Computed values

We ran PBEsol+DMFT on orthorhombic CrPt₅ [Cmmm] and found that its max. long-lived d moment (PM state) is 3.152 μ_B and its highest instantaneous on-site magnetic moment of the d electrons is 3.481 μ_B.
We ran PBEsol+DMFT on rhombohedral MnFe₂Al₄ [R-3m] (remark: not the ground state) and found that its max. long-lived d moment (PM state) is 2.920 μ_B and its highest instantaneous on-site magnetic moment of the d electrons is 3.182 μ_B.
When tetragonal MnRh₂Ga [I4/mmm] (keeping the VRh₂Ga lattice) is calculated with PBEsol+DMFT, the max. long-lived d moment (PM state) is 3.564 μ_B and the highest instantaneous on-site magnetic moment of the d electrons is 3.738 μ_B.
When trigonal Ba₃HfMn₂O₉ [P-3m1] (under +4.5% shear between [0001] and [11-20]) is calculated with PBEsol+DMFT, the max. long-lived d moment (PM state) is 2.977 μ_B and the highest instantaneous on-site magnetic moment of the d electrons is 3.179 μ_B.
We ran PBEsol+DMFT on Hf3NiP [Cmcm] and found that its max. long-lived d moment (PM state) is 0.009 μ_B, its highest instantaneous on-site magnetic moment of the d electrons is 1.058 μ_B and its mass enhancement m*/m is 1.056.
When monoclinic ReRuIr₄ [P2/m] is calculated with PBEsol+DMFT, the max. long-lived d moment (PM state) is 0.070 μ_B, the highest instantaneous on-site magnetic moment of the d electrons is 1.550 μ_B and the mass enhancement m*/m is 1.031.
We ran PBEsol+DMFT on rhombohedral Mn₃Cr₅Fe₃Si₅ [R3m] ((0001)-plane biaxial strain: +1.5%) and found that its max. long-lived d moment (PM state) is 2.711 μ_B and its highest instantaneous on-site magnetic moment of the d electrons is 3.066 μ_B.
We ran PBEsol+DMFT on tetragonal CrMoN₂ [P4/mmm] (at 6 GPa) and found that its max. long-lived d moment (PM state) is 2.157 μ_B and its highest instantaneous on-site magnetic moment of the d electrons is 2.671 μ_B.